{"compound": "CuPtAl₂", "space_group": "Pmmm", "method": "r²SCAN", "ΔH_f [eV per atom]": -0.63}
{"compound": "Sr₂CuAg₃Te₄", "space_group": "C222", "method": "PET-OMat-S (machine-learned potential)", "ΔH_f [eV per atom]": -0.65}
{"compound": "Li₂AgIrCl₆", "space_group": "P3̄m1", "method": "PBEsol", "ΔH_f [eV per atom]": -0.95}
{"compound": "Ga₄P₃N", "space_group": "R3m", "method": "LDA", "remark": "doubtful: it includes the strain energy of another functional's geometry", "ΔH_f [eV per atom]": -0.35}
{"compound": "Hf3N4", "space_group": "C2/m", "method": "r²SCAN", "ΔH_f [eV per atom]": -1.99}
{"compound": "ordered In₀.₄Ga₀.₆Sb₀.₄As₀.₆", "space_group": "Imm2", "method": "LDA", "remark": "doubtful: it includes the strain energy of another functional's geometry", "ΔH_f [eV per atom]": -0.15}
{"compound": "Sc₃Au", "space_group": "Pm3̄n", "method": "HSE06", "remark": "doubtful: it includes the strain energy of another functional's geometry", "ΔH_f [eV per atom]": -0.37}
{"compound": "ordered Sn₀.₅Ge₀.₅S₀.₂₅Se₀.₇₅", "space_group": "R3m", "method": "r2SCAN+rVV10", "ΔH_f [eV per atom]": -0.32}
{"compound": "CdAlSbTe", "space_group": "R3m", "method": "PBEsol+D3", "remark": "doubtful: it includes the strain energy of another functional's geometry", "ΔH_f [eV per atom]": -0.22}
{"compound": "BaYCuSe3", "space_group": "Cmcm", "method": "r2SCAN+D3(BJ)", "ΔH_f [eV per atom]": -1.86}
{"compound": "GdY₃O₄F₄", "space_group": "Cm", "method": "SevenNet-0 (machine-learned potential)", "ΔH_f [eV per atom]": -3.85}
{"compound": "Zr₃V₃C₂N₄", "space_group": "P3m1", "method": "HSE06", "ΔH_f [eV per atom]": -1.14}